DFT results

compound; symmetry; case; theory; remark; net magnetic moment μ [μ_B/atom]
VSe2; -; sheet, +1.6% biaxial strain in its plane; HSE06 hybrid DFT; not the ground state; 0.36
Ba2CrTeO6; R-3m; -; PBE+U; -; 0.00
SrFeNbO5; C2/c; -; r2SCAN meta-GGA; -; 0.00
Be3Mn; Pm-3m; -; DFT-LDA; -; 0.18
Zr3Mo2CrN6; P3m1; -; DFT (PBEsol); not the ground state; 0.17
V9Co4NiSi8; Immm; -; DFT (PBE); -; 0.00
CoAgAl; F-43m; -; DFT-LDA; not the ground state; 0.46
Sc2Cr2Fe2O9; Pbam; -; r2SCAN meta-GGA; -; 0.00